Computed values

crystal & space group & system & functional & ionization energy [eV] \\
\hline
YB3O6 (yttrium metaborate) & Ibam & (0 1 1) facet, terminated by O over O and B, from the bulk band edges & r2SCAN & 8.0 \\
CdZn2O3 & Cc & (33-1) surface, ending in O over CdZn2O, from the bulk band edges & HSE06 & 6.8 \\
Cs2Cu3SnF12 & R-3m & (0001) surface, ending in 3 F over 3 Cu, from the bulk band edges & r2SCAN & 6.4 \\
Ba2As2S5(2 1 0) surface & Pca21 & terminated by a half layer of As2S10 over AsS, from the bulk band edges & HSE06 & 5.4 \\
Mg(OH)F (magnesium hydroxyfluoride) & Pnma & (1 0 0) facet, terminated by O over H, from the bulk band edges & HSE06 & 7.5 \\
CaNi2O3(O2) & Pmmn & (011) surface, ending in O over O (out of NiO) and Ca, from the bulk band edges & HSE06 & 6.7 \\
Mg4MnTe4Se(1 1 0) surface & I-4 & terminated by a half layer of Te over Mn, from the bulk band edges & r2SCAN+rVV10 & 6.0 \\
SrPdF4(1 0 1) surface & I4/mcm & terminated by F over Sr, from the bulk band edges & HSE06 & 6.1 \\
Cu5Sc5O13(2 1 1) surface & P1 & terminated by O over O and 2 O, from the bulk band edges & r2SCAN & 5.6 \\
CsLa2CuSe4 & Cmcm & (001) surface, ending in half a plane of CsCuSe over Se, from the bulk band edges & r2SCAN+rVV10 & 4.5 \\
BeP2 (beryllium diphosphide) & P41212 & (1 1 1) facet, terminated by a half layer of Be over BeP, from the bulk band edges & r2SCAN & 5.7 \\
zinc-blende Ge0.5Si0.5(1 0 0) surface & - & terminated by Ge over Si, from the bulk band edges & r2SCAN & 4.9 \\